Simulation summary

We ran r²SCAN on the (10-2) surface plane of triclinic In<sub>2</sub>O<sub>5</sub>P [P-1, #2] (terminated by O over O and O) and found that its E<sub>surf</sub> is 0.7 J/m². We ran r²SCAN on the (10-10) surface plane of hexagonal Mn<sub>3</sub>Ni [P6<sub>3</sub>/mmc, #194] (terminated by MnNi over 2 Mn) and found that its E<sub>surf</sub> is 1.9 J/m². We ran r²SCAN on the (10-10) surface plane of 6H-Ba<sub>4</sub>O<sub>9</sub>Ta<sub>2</sub> [P6<sub>3</sub>/m, #176] (terminated by 2 Ba (out of Ba<sub>2</sub>Ta<sub>2</sub>) over 2 O, O, O, 2 Ta (out of Ba<sub>2</sub>Ta<sub>2</sub>) and 2 O) and found that its E<sub>surf</sub> is 0.8 J/m². When the (112) surface plane of tetragonal La<sub>3</sub>MoN<sub>5</sub> [I4/mcm, #140] (terminated by a half-occupied layer of La<sub>4</sub>N<sub>2</sub> over 2 N) is calculated with r²SCAN, the E<sub>surf</sub> is 1.0 J/m². When the (011) surface plane of monoclinic F<sub>6</sub>SnZr [P2/c, #13] (terminated by F over F and ZrF) is calculated with r2SCAN+rVV10, the E<sub>surf</sub> is 0.5 J/m². When the (010) surface plane of orthorhombic In<sub>4</sub>Te<sub>3</sub> [Pnnm, #58] (terminated by Te over In, In and Te) is calculated with r2SCAN+rVV10, the E<sub>surf</sub> is 0.4 J/m². We ran r²SCAN on the (100) surface plane of tetragonal GaHf<sub>2</sub> [I4/mcm, #140] (terminated by Hf over Ga) and found that its E<sub>surf</sub> is 2.3 J/m². We ran r²SCAN on the (010) surface of Na2CrO4·4H2O [P21/c] (ending in OH over H) and found that its E<sub>surf</sub> is 0.3 J/m². We ran r2SCAN+rVV10 on the (1-10) surface plane of triclinic S<sub>4</sub>SbTl<sub>3</sub> [P-1, #2] (terminated by Tl over Tl and S) and found that its E<sub>surf</sub> is 0.3 J/m². When the (011) surface of CaBiVO5 [Pbca] (ending in O over CaV) is calculated with r²SCAN, the E<sub>surf</sub> is 0.8 J/m². When the (010) surface plane of triclinic La(H<sub>2</sub>PO<sub>2</sub>)<sub>3</sub>·H<sub>2</sub>O [P-1, #2] (terminated by a half-occupied layer of H over O) is calculated with r2SCAN+rVV10, the E<sub>surf</sub> is 0.3 J/m². We ran r²SCAN on the (11-20) surface plane of hexagonal F<sub>3</sub>La [P6<sub>3</sub>cm, #185] (terminated by a half-occupied layer of F over F) and found that its E<sub>surf</sub> is 0.6 J/m². When the (01-11) surface of SrGe2 [P-3m1] (ending in Ge over Sr) is calculated with r²SCAN, the E<sub>surf</sub> is 0.6 J/m². We ran r²SCAN on the (100) surface plane of lacunar spinel GaSe<sub>8</sub>V<sub>4</sub> [F-43m, #216] (terminated by 4 Se over 2 V) and found that its E<sub>surf</sub> is 0.1 J/m². We ran r²SCAN on the (01-12) surface plane of rhombohedral MoO<sub>6</sub>Sr<sub>3</sub> [R-3, #148] (terminated by Sr over 2 O and Sr) and found that its E<sub>surf</sub> is 0.9 J/m². We ran r2SCAN+rVV10 on the (001) surface plane of tetragonal Ba<sub>2</sub>Bi<sub>2</sub>SSc<sub>2</sub> [I4/mmm, #139] (terminated by Ba over Bi) and found that its E<sub>surf</sub> is 0.4 J/m².